Simulation summary

Task: estimate the r2SCAN result for Na2(HF2)F2 (P2/m, No. 10).
Answer: total magnetic moment per atom 0.14 Bohr magnetons per atom

Task: estimate the r²SCAN+rVV10 result for PbEu2I6 (R-3m, No. 166).
Answer: total magnetic moment per atom 1.56 Bohr magnetons per atom

Task: estimate the r²SCAN+U result for Mn3B7O13I (F-43c).
Answer: total magnetic moment per atom 0.00 Bohr magnetons per atom

Task: estimate the r2SCAN result for Hf3FeGa3 (C2/m).
Answer: total magnetic moment per atom 0.00 Bohr magnetons per atom